DFT results

We ran r2SCAN on SrPd3Ga4 (space group P4/mmm) and found that its g(EF) is 0.40 per eV per atom.
We ran r²SCAN+rVV10 on BaCuSe2 (space group P4/nmm) and found that its g(EF) is 0.33 per eV per atom.
We ran r2SCAN on K2MgZn3F12 (space group R-3m) and found that its g(EF) is 0.27 per eV per atom.
When MgHfGa (space group P6_3/mmc) is calculated with r2SCAN, the g(EF) is 0.29 per eV per atom.
When Ba3Ag3Sn8 (space group C2/m) is calculated with r2SCAN, the g(EF) is 0.31 per eV per atom.
When Ta2NbSe6 (space group C2/m) is calculated with r²SCAN+rVV10, the g(EF) is 0.41 per eV per atom.
We ran r²SCAN+rVV10 on Tc2Cl8F (space group C2/m) and found that its g(EF) is 0.63 per eV per atom.
We ran r2SCAN on CaRhIn2 (space group Cmcm) and found that its g(EF) is 0.46 per eV per atom.
We ran r2SCAN on CaGaN (space group P4/nmm) and found that its g(EF) is 0.14 per eV per atom.
When Fe2Co2Al7 (space group C2/m) is calculated with r2SCAN, the g(EF) is 0.20 per eV per atom.
When Ba6Pt2Ag (space group R3) is calculated with r2SCAN, the g(EF) is 0.84 per eV per atom.
When RuSi (space group C2/m) is calculated with r2SCAN, the g(EF) is 0.44 per eV per atom.
When BaPd2Sn2 (space group C2/m) is calculated with r2SCAN, the g(EF) is 0.51 per eV per atom.
We ran r2SCAN on Nb2Rh3In2 (space group R-3m) and found that its g(EF) is 0.32 per eV per atom.
We ran r2SCAN on Zr2Ti5Ni2Zn (space group P4/mbm) and found that its g(EF) is 0.98 per eV per atom.
When NdPdSn (space group P-62m) is calculated with r2SCAN, the g(EF) is 0.32 per eV per atom.
We ran r2SCAN on Co2NiCuN (space group P4/mmm) and found that its g(EF) is 0.63 per eV per atom.
We ran r2SCAN on Sc4IrCl4 (space group C2/c) and found that its g(EF) is 0.41 per eV per atom.
We ran r2SCAN on Y3NbFe8 (space group R3m) and found that its g(EF) is 0.29 per eV per atom.
When Y2CuGa3 (space group P3m1) is calculated with r2SCAN, the g(EF) is 0.20 per eV per atom.
When hexagonal Laves phase FeBe2 is calculated with r2SCAN, the g(EF) is 0.27 per eV per atom.
We ran r2SCAN on Rh2IrPt2 (space group Immm) and found that its g(EF) is 1.31 per eV per atom.
We ran r2SCAN on Mg2Ag3In (space group Cmmm) and found that its g(EF) is 0.23 per eV per atom.
When Sc3AsP2 (space group P-3m1) is calculated with r2SCAN, the g(EF) is 0.11 per eV per atom.
When SrYRh6B4 (space group Pmmm) is calculated with r2SCAN, the g(EF) is 0.33 per eV per atom.
We ran r2SCAN on Nb2PtSi2 (space group C2/m) and found that its g(EF) is 0.19 per eV per atom.
When MgZn4Ga4 (space group I4/mmm) is calculated with r2SCAN, the g(EF) is 0.31 per eV per atom.
We ran r2SCAN on Sc2Rh2Ga (space group Immm) and found that its g(EF) is 0.52 per eV per atom.
We ran r2SCAN on Zr2Pd2P3 (space group C2/m) and found that its g(EF) is 0.26 per eV per atom.
We ran r2SCAN on Ca3Ga4 (space group Immm) and found that its g(EF) is 0.53 per eV per atom.
We ran r2SCAN on Mg2Rh4Zn3 (space group C2/m) and found that its g(EF) is 0.44 per eV per atom.
When Ca2Rh5ZnP2 (space group P4/mbm) is calculated with r2SCAN, the g(EF) is 0.26 per eV per atom.